{"compound": "monoclinic Al₃In₃SbAs₄P", "space_group": "Cm", "method": "SevenNet-0 (machine-learned potential)", "ΔE_f [eV/atom]": -0.3}
{"compound": "monoclinic PdSeS", "space_group": "P2₁/c", "method": "PBE", "remark": "doubtful: it includes the strain energy of another functional's geometry", "ΔE_f [eV/atom]": -0.2}
{"compound": "In5Ga3Te8", "space_group": "C2", "method": "PBEsol", "ΔE_f [eV/atom]": -0.2}
{"compound": "tetragonal TiRuGe", "space_group": "P4/nmm", "method": "revPBE", "ΔE_f [eV/atom]": -0.5}
{"compound": "trigonal In₂GaTe₄", "space_group": "P3m1", "method": "MACE-MPA-0 (machine-learned potential)", "remark": "doubtful: it includes the strain energy of another functional's geometry", "ΔE_f [eV/atom]": -0.3}
{"compound": "α-sodium disulfide", "experiment": "formation enthalpy -397 kJ/mol for Na2S2 (298 K)", "method": "PBE", "ΔE_f [eV/atom]": -0.8}
{"compound": "orthorhombic TiPdSi₂", "space_group": "Pmn2₁", "method": "PET-MAD-S 1.6 (machine-learned potential)", "ΔE_f [eV/atom]": -0.5}
{"compound": "monoclinic Hf₂TiSnO₈", "space_group": "Cm", "method": "MACE-MPA-0 (machine-learned potential)", "ΔE_f [eV/atom]": -3.1}